First-principles data

At the rev-vdW-DF2 level, CH$_2$CHI/Rh(111) (remark: some starts fell apart, so it may be short-lived) shows a minimum bond length from adsorbed-species carbon to surface rhodium of 2.00 Å, a minimum bond length from adsorbed-species iodine to surface rhodium of 2.65 Å, a maximum C–H bond distance in the adsorbate of 1.10 Å, a C-C bond length of the adsorbed species of 1.42 Å and an internal C-I bond length of the adsorbate of 2.30 Å.